PaURh₂ [No. 216] / DFT-r2SCAN / ρ: 15.83 g/cm^3 / energy relative to competing phases: 69 meV/atom / E_coh per atom: 6.34 eV per atom / density of states at the Fermi energy: 0.96 per eV per atom